First-principles data

- rhombohedral scandium uranium sulfide Sc3US4 (R-3m): r²SCAN+rVV10 formation energy -2.0 eV atom⁻¹
- hexagonal thorium vanadium oxide ThV2O7 (P6_3/mmc): r²SCAN+U formation energy -2.9 eV atom⁻¹
- monoclinic hafnium titanium oxide Hf2TiO6 (P2_1/c): hybrid DFT (HSE06) formation energy -3.5 eV atom⁻¹
- orthorhombic ClEuF (Pnma): DFT (r2SCAN) formation energy -3.5 eV atom⁻¹
- trigonal scandium iridium carbide ScIr2C2 (P-3m1): DFT (r2SCAN) formation energy -0.2 eV atom⁻¹
- trigonal zirconium tin boride ZrSnB2 (P3m1): DFT (r2SCAN) formation energy -0.6 eV atom⁻¹
- orthorhombic strontium manganese oxide Sr5Mn3O8 (F222): r²SCAN+U formation energy -2.5 eV atom⁻¹
- tetragonal Cl7Cs6F5V2 (P4/mmm): r²SCAN+U formation energy -2.5 eV atom⁻¹
- monoclinic Cu2SiTe3 (Cc): DFT (r2SCAN) formation energy -0.1 eV atom⁻¹
- triclinic manganese iron boride Mn10Fe10B19 (P1): DFT (r2SCAN) formation energy -0.4 eV atom⁻¹
- cubic titanium manganese iron silicide TiMnFeSi (F-43m): DFT (r2SCAN) formation energy -0.4 eV atom⁻¹
- monoclinic ordered Sr0.8Ca0.2O (C2/m): hybrid DFT (HSE06) formation energy -2.8 eV atom⁻¹